Simulation summary

1. TaRh (P21/m): SG4 formation energy -0.5 eV/atom
2. NaLiCuPS4 (I-4), +1.6% biaxial strain in the (001) plane, other dimensions held: DFT (r2SCAN) static dielectric constant 9